[r2SCAN+rVV10] S2SiTe3Y6 (space group C2/m, monoclinic): bulk modulus = 76 GPa
[r²SCAN] BaSr2Zn (space group I4/mmm, tetragonal): bulk modulus = 15 GPa